Q: What does rev-vdW-DF2 give for SiCl4 adsorbed on the PF3-precovered Si-terminated Mo3Si(110) surface (3.7 PF3/nm²) (A = 1.35 nm²)?
A: The longest intra-adsorbate Cl-Si bond length is 2.04 Å.

Task: estimate the rev-vdW-DF2 result for Si2Cl6 adsorbed on Si-terminated tetragonal MoSi2(112) precovered with 3.0 (Cp) per nm² (A = 1.65 nm²) (remark: the search may have missed a lower arrangement of the layer).
Answer: longest intra-adsorbate Cl-Si bond length 2.07 Å and internal Si-Si bond length of the adsorbate 2.34 Å